We ran r2SCAN meta-GGA on Ag2Au9Zn in P4/mmm, #123 and found that its field gradient Vzz (Ag) is 0.27 ×10²¹ V/m², its field gradient's asymmetry (Ag) is 0.00, its field gradient Vzz (Zn) is -0.46 ×10²¹ V/m², its field gradient's asymmetry (Zn) is 0.00, its quadrupole coupling size (Zn) is 1.37 MHz and its highest NQR line (Zn) is 0.411 MHz.